[MACE-MPA-0 (machine-learned potential)] Ba2 Hf1 Te4 (I4/mmm, No. 139): compression modulus = 39 GPa
[DFT-PBE] ordered Hg0.5Zn0.5Te (R3m, No. 160): compression modulus = 38 GPa